First-principles data

crystal  symmetry  case  method  remark  result
ordered W0.75Mo0.25S2  P-6m2, #187  at 3 GPa  r²SCAN  -  hole mass (harmonic mean over directions) 0.559 m_e
cubic perovskite PbSnO3  -  under uniaxial strain of +2% in the [001] direction, other dimensions fixed  PBEsol  doubtful  hole mass (harmonic mean over directions) 1.450 m_e
B2PN  -  atomically thin sheet, uniaxial ε = +1.6% along the shortest lattice translation  PBE  -  hole mass (harmonic mean over directions) 0.317 m_e; energy relative to the unstrained cell 4.366 meV/atom; uniaxial stress, positive in tension 2.529 N/m
TiSi5N8  R-3m, #166  -  GFN1-xTB (tight binding)  -  hole mass (harmonic mean over directions) 0.797 m_e; shear modulus (Hill average) 161.7 GPa; Young's modulus (Hill average) 395.7 GPa; elastic constant C11 462.9 GPa; elastic constant C12 106.6 GPa